Computed values

h-BN (P63/mmc), vacancy of N, at the measured lattice, charge +1, atom: N with 3 B at 1.41 to 1.48 Å, 2.5 Å from the defect; HSE06 ΔSCF on r²SCAN geometries (remark: such values missed their lab check); ΔEB(N 1s) relative to the perfect crystal 1.29 eV
InGaZnO₄ in the amorphous phase, O atom (bonded to 1 Ga and 2 Zn; 3.16 Å from the defect) at interstitial H (charge -1; as H on metal; nearest metals Zn at 1.6 Å, Zn at 1.7 Å, Zn at 3.0 Å, Ga at 3.1 Å and Zn at 3.2 Å); HSE06 on r²SCAN geometries (remark: such values missed their lab check; a learned potential made the glass; usually not the lowest form at this charge); nuclear quadrupole coupling constant C_Q of ¹⁷O 3.89 MHz